Simulation summary

With PET-OMAD-S (machine-learned potential), we obtain for GeSb in Fm-3m, no. 225 a volume per atom of 23.5 Å3/atom. Calculations on B2AsP in R3m, no. 160 (superlattice, 4/4 stacking) with MN15-L yield a theoretical band gap of 1.07 eV. With DFT (PBEsol), we obtain for Na2TiTeO6 in R3 (-2.4% biaxial strain in the (0001) plane) a volume per atom of 12.1 Å3/atom. With r2SCAN+D3(BJ), we obtain for HRhS2 in Pmn21 (-2% biaxial strain in the (010) plane) a strain-induced change in total energy of 7.576 meV per atom and a mean in-plane normal stress in the tension-positive convention of -3.947 GPa. Calculations on Ca3Cd2 in Immm with HISS yield a theoretical band gap of 0.00 eV. Calculations on GaAl2Sb3 in C2221, no. 20 with hybrid DFT (HSE06) yield a theoretical smallest direct gap of 1.554 eV. Calculations on Co4HfTiSi4 in Cmmm, no. 65 with DFT (PBEsol) yield a ρ(300 K) of 15.7 uOhm cm. Calculations on CaAg2 in Imma, no. 74 (+3% equibiaxial strain in (010)) with BEEF-vdW yield a DOS within ~0.2 eV of EF of 0.378 states/eV per atom, a strain-induced change in total energy of 12.21 meV per atom and a mean in-plane normal stress in the tension-positive convention of 2.633 GPa. With DFT-LDA, we obtain for LaZr3N4 in Pm-3m, no. 221 a minimum optical phonon frequency ω_min at the Γ point (imaginary modes negative) of 52.95 1/cm. With r2SCAN+SOC, we obtain for CrN in P-62m, no. 189 a theoretical band gap of 0.00 eV. Calculations on InGa2BSb3P in Cm, no. 8 (+2% equibiaxial strain in (010)) with DFT (PBEsol) yield a minimum optical phonon frequency ω_min at the Γ point (imaginary modes negative) of 36.59 1/cm. With PET-OMat-S (machine-learned potential), we obtain for Ta2ZnC in R3m, no. 160 a c44 of 86.16 GPa, a VRH Poisson's ratio of 0.261, a polycrystalline longitudinal sound velocity of 4.765 km/s, a transverse sound velocity vt of the polycrystalline aggregate of 2.712 km/s and a θD from the mean sound velocity of 367.3 K.